According to PBEsol, CuIn3 (P6_3/mmc, #194) has an electronic DOS in a window of about ±0.2 eV centered on the Fermi energy of 0.379 states/eV per atom and a total-energy difference E − E_C2/m of 76.95 meV/atom.

At the MACE-MPA-0 (machine-learned potential) level, Mg6SeTe5 (Cmmm) (+2.4% biaxial strain in the (001) plane, other dimensions held) shows an E_strain of 8.042 meV/atom and an average in-plane normal stress (+ tensile, − compressive) of 1.923 GPa.

At the LDA level, In4NAs3 (Amm2, #38) (keeping the In4NP3 lattice) shows an electronic DOS in a window of about ±0.2 eV centered on the Fermi energy of 0.152 states/eV per atom.

At the PBEsol level, ordered Ga0.25Al0.75As (Amm2, #38) shows a length of lattice vector a of 4.019 Å, a b of 8.032 Å, a lattice constant c of 11.34 Å, a ρ of 4.085 g/cc and a nearest-neighbor distance averaged over all atoms of 2.458 Å.